## Cu3 Fe1 Hf4 (space group Pmmm), Pd_Cu center (next to 4 Cu, 2 Fe and 8 Hf), substituted fraction x = 1/12
PBEsol results
energy of substitution: -1.04 eV

## Al1 Mo1 Nb1 Ti1 (space group P4mm), Si_Al center, substituted fraction x = 1/8
PET-OMAD-S (machine-learned potential) results
energy of substitution: -0.56 eV

## Cu1 La2 S5 Sb1 (space group Ima2), Hg_Sb center, substituted fraction x = 1/4
r2SCAN results
energy of substitution: 1.88 eV

## Ge7 Sn5 (space group P2), In_Ge center (site 4 of 4), substituted fraction x = 1/14
MS-B86bl results
remark: doubtful: it includes the strain energy of another functional's geometry
energy of substitution: 0.35 eV

## tungsten diphosphide (WP2) (space group C2/m), Nb_W center, substituted fraction x = 1/12
PET-OMAD-S (machine-learned potential) results
energy of substitution: -0.91 eV

## Bi1 O4 Te1 (space group P1), Sb_Te center (3-fold site), substituted fraction x = 1/8
r2SCAN results
energy of substitution: 0.18 eV

## Zr3Au3Cu2 (space group P-62m), Sc substituting for Zr, 1 in 9
PET-OMAD-S (machine-learned potential) results
energy of substitution: -0.42 eV

## Sr2ScPt4Zn3 (space group C222), Cu substituting for Zn (5-fold site), 1 in 9
vdW-DF3-opt1 results
remark: doubtful: it includes the strain energy of another functional's geometry
energy of substitution: 0.68 eV

## B2 Ir5 Mg2 Ti1 (space group P4/mbm), Pt_Ir center (4-fold site), substituted fraction x = 1/20
PET-MAD-S 1.6 (machine-learned potential) results
energy of substitution: 0.14 eV

## P1 Rh1 Ta1 (space group Pnma), S_P center, substituted fraction x = 1/8
r2SCAN results
energy of substitution: 1.40 eV

## YInSe2 (space group R-3m), Hf substituting for Y, 1 in 7
vdW-DF-C09 results
remark: doubtful: it includes the strain energy of another functional's geometry
energy of substitution: 2.43 eV

## Ge3 Zr5 (space group Fmmm), Ga_Ge center (9-fold site), substituted fraction x = 1/12
MACE-MPA-0 (machine-learned potential) results
energy of substitution: 0.69 eV